First-principles data

## ordered Cd0.75Hg0.25S (Pm, monoclinic)
DFT (PBEsol) results
average distance d_avg from Cd to the 4 nearest atoms: 2.527 Å
average distance d_avg from Hg to the 4 nearest atoms: 2.547 Å

## ordered Mg0.5Cd0.25Zn0.25Te (Cm, monoclinic)
DFT (PBEsol) results
average distance d_avg from Cd to the 4 nearest atoms: 2.800 Å
average distance d_avg from Mg to the 4 nearest atoms: 2.779 Å

## ordered Ag2Cd0.5Hg0.5Br4 (Amm2, orthorhombic)
hybrid DFT (HSE06) results
average distance d_avg from Cd to the 4 nearest atoms: 2.629 Å

## ordered Zn0.5Cd0.3Hg0.2Se0.2Te0.8 (Pm, monoclinic)
DFT (PBEsol) results
average distance d_avg from Cd to the 4 nearest atoms: 2.743 Å
average distance d_avg from Zn to the 4 nearest atoms: 2.615 Å

## Cd2AgInS4 (Cm, monoclinic)
DFT (r2SCAN) results
average distance d_avg from Cd to the 4 nearest atoms: 2.548 Å

## CdHgZnS3 (C2, monoclinic)
DFT (r2SCAN) results
average distance d_avg from Cd to the 4 nearest atoms: 2.656 Å

## ZnCd3Ge4N8 (P1)
hybrid DFT (HSE06) results
average distance d_avg from Cd to the 4 nearest atoms: 2.251 Å

## ordered Cd0.6Zn0.4S (Cm, monoclinic)
hybrid DFT (HSE06) results
average distance d_avg from Cd to the 4 nearest atoms: 2.538 Å

## ordered Cd0.2Hg0.8S0.4Se0.6 (Cm, monoclinic)
DFT (r2SCAN) results
average distance d_avg from Cd to the 4 nearest atoms: 2.588 Å
average distance d_avg from Hg to the 4 nearest atoms: 2.645 Å

## Mg3Cd2BeS3Te3 (Cm)
DFT (r2SCAN) results
average distance d_avg from Cd to the 4 nearest atoms: 2.633 Å
average distance d_avg from Mg to the 4 nearest atoms: 2.667 Å

## ordered Cd1.5Hg2.5BeSTe4 (Pm, monoclinic)
DFT (r2SCAN) results
average distance d_avg from Cd to the 4 nearest atoms: 2.733 Å
average distance d_avg from Hg to the 4 nearest atoms: 2.767 Å

## Ba3Ag3AlCd2Ge6 (F222, orthorhombic)
DFT (r2SCAN) results
average distance d_avg from Cd to the 4 nearest atoms: 2.783 Å